r²SCAN+D4 predicts that Lu2C in Fd-3m has a ΔHf of -0.48 eV/atom.

r²SCAN+rVV10 predicts that Bi3Nb2Sc3 in P63/mcm has a ΔHf of -0.42 eV/atom.

r²SCAN+rVV10 gives MoSe2 in P31m a ΔHf of -0.60 eV/atom. Measurements on MoSe2 (P63/mmc) find a formation enthalpy of -234.4 kJ/mol (298 K, fluorine combustion calorimetry).

r²SCAN+rVV10 gives Nb3MoTe2 in P4mm a ΔHf of -0.28 eV/atom.

DFT (r2SCAN) gives Zn4Te5S in Pmmn (treated as non-magnetic) a ΔHf of -0.29 eV/atom.

DFT (r2SCAN) gives ZnCs2Te2 in Ibam a ΔHf of -1.09 eV/atom.

r²SCAN+U gives MnPb2O4 in P42/mbc a ΔHf of -1.56 eV/atom.

DFT (r2SCAN) predicts that InCd5Cu2S8 in P2 has a ΔHf of -0.67 eV/atom.

DFT (r2SCAN) gives HgSr26O27 in Fm-3m (treated as non-magnetic) a ΔHf of -2.88 eV/atom.

DFT (r2SCAN) gives Hf6ON2 in P-31m a ΔHf of -1.52 eV/atom.

r²SCAN+rVV10 gives monoclinic GaTlSe2 in C2/c a ΔHf of -0.67 eV/atom.

DFT (r2SCAN) gives ZnMg2B30C6N24 in P-3 a ΔHf of -1.02 eV/atom.